Au2AgIn2 (Pmmn, no. 59) was studied in HISS, where its density of states within about 0.4 eV of the Fermi energy equals 0.290 states/eV per atom.
Sn3GeSi10 (Cm, no. 8) was studied in optPBE-vdW, where its density of states within about 0.4 eV of the Fermi energy equals 0.094 states/eV per atom.